Simulation summary

Crystal  Symmetry  Case  Functional  Result
BSb  -  sheet, +1.2% biaxial strain in its plane  PBE+D3(BJ)  energy relative to the unstrained cell 6.726 meV/atom; mean in-plane stress, positive in tension 1.457 N/m
monoclinic Li7VAs4  C2/c, monoclinic  [100]–[010] shear strain: +3.6%  optB88-vdW  calculated band gap 0.94 eV
tetragonal NiO (nickel oxide)  P42/mmc, tetragonal  -  LDA  lowest optical phonon at the zone centre (negative if imaginary) 224.5 cm⁻¹
monoclinic Ta3VO10  Pm, monoclinic  6 GPa  LAK  calculated band gap 1.69 eV
BaPb3  R-3m  +0.75% shear strain between [0001] and [11-20]  LDA  density of states within about 0.4 eV of the Fermi level 0.512 states/eV per atom
monoclinic Zr3NbMo2N6  Cm, monoclinic  +1% biaxial (010) strain at constant perpendicular cell length  PET-MAD-S 1.6 (machine-learned potential)  energy relative to the unstrained cell 4.386 meV/atom; mean in-plane stress, positive in tension 6.075 GPa
NbTi5O12  C2/m  -0.8% biaxial strain in the (001) plane  PET-MAD-S 1.6 (machine-learned potential)  volume 10.5 Å³ per atom
cubic CdRhPtBi  F-43m, cubic  -  RPBE  density of states within about 0.2 eV of the Fermi level 0.888 states/eV per atom; mean Fermi velocity 3.517 10⁵ m/s